Computed values

[PET-MAD-S 1.6 (machine-learned potential)] SrCaTi4O10 in P1, under biaxial strain of -3% in the (100) plane: atomic volume = 12 Å3/atom
[PBEsol] Mn2Fe3Co5 in P4/mmm (remark: doubtful): magnetic moment per atom = 0.8 Bohr magnetons per atom